tetragonal SrZnW₂O₈ (I-4) / r²SCAN+rVV10 / volume: 12.5 Å³/atom
Au2SiSb (R3m), on the lattice of Au2GaSb / GGA-PBEsol / resistivity from phonons at 300 K (in the basal plane): 29.21 μΩ cm / resistivity from phonons at 300 K (along c): 33.41 μΩ cm / electron-phonon coupling constant λ: 1.324 / electrons' mean free path at 300 K: 3.334 nm
tetragonal CdCuGe₂P₄ (I-4) / r²SCAN / density: 4.516 g/cm³ / mean distance to the nearest neighbour: 2.325 Å / lattice constant a: 5.525 Å / lattice constant c: 10.72 Å / mean distance from the Cu site to its 4 nearest neighbours: 2.278 Å
rhombohedral SnGe₃ (R-3m), uniaxial [11-20] strain of +3% / SevenNet-l3i5 (machine-learned potential) / lowest optical phonon at the zone centre (negative if imaginary): 34.09 cm⁻¹
BeCd3S4 (P-43m) / r²SCAN / volume: 22.1 Å³/atom
AgNi7 (P4/mmm), on the lattice of AgCu7 / SevenNet-l3i5 (machine-learned potential) / lowest optical phonon at the zone centre (negative if imaginary): 57.62 cm⁻¹
tetragonal Bi₂O₂Se (I4/mmm), +3% biaxial strain in (110), no Poisson relaxation / r²SCAN / energy relative to the unstrained cell: 18.28 meV/atom / mean in-plane stress, positive in tension: 5.115 GPa
Nb2MoAlC2 (P63mc) / r²SCAN / resistivity at 300 K: 65.8 μΩ cm
tetragonal CaPb₂SnTe₄ (P4/mmm) / evGW0@PBEsol / calculated band gap: 0.74 eV
cubic BaCaAuAs (F-43m) / GGA-PBEsol / volume: 26.7 Å³/atom
tetragonal Cu₃Ir (I4/mmm) / HSE06 (remark: without LO-TO splitting) / highest zone-center phonon: 231 cm-1
monoclinic Cu₃ScAl₂O₆ (C2/m) / GGA-PBEsol / transverse speed of sound in a polycrystal: 3.683 km/s / elastic Debye temperature: 556.2 K
tetragonal Zn₂YSi₂ (P4/mmm) / HSE12 / volume: 17.6 Å³/atom
trigonal HfTi₃Sn₂C₆ (P3m1) / GGA-PBEsol / formation energy: 0.18 eV/atom
rhombohedral Gd₂B (R-3m) / SOGGA / magnetic moment: 5.14 μB/atom
K2MnCl4Br2 (I4/mmm), +2.4% biaxial strain in the (001) plane / DD-r²SCANH / calculated band gap: 2.07 eV
tetragonal MgHg₂Zn₂Te₅ (I-4m2) / PET-MAD-S 1.6 (machine-learned potential) / bulk modulus: 41 GPa
rhombohedral CaB₂HfO₆ (R-3c), (0001) biaxial strain, ε = -1.2% / r²SCAN / energy relative to the unstrained cell: 2.685 meV/atom / mean in-plane stress, positive in tension: -3.184 GPa
rhombohedral InGaZnO₄ (R3m) / GGA-PBEsol (remark: without LO-TO splitting) / highest zone-center phonon: 626 cm-1
monoclinic K₃Rh₃Te₅Se (Cm) / r²SCAN / volume: 27.3 Å³/atom
tetragonal SrScPd₂Al (I-4m2) / MS1 / density of states within about 0.2 eV of the Fermi level: 0.617 states/eV per atom
monoclinic LaScGeO₅ (C2/c) / LDA / formation energy: -3.19 eV/atom
cubic K₂HfTaO₆ (Fm-3m) / SevenNet-l3i5 (machine-learned potential) / volume: 13.8 Å³/atom
tetragonal VPt (P4/mmm), +2% biaxial strain in (001), no Poisson relaxation / LAK / calculated band gap: 0.00 eV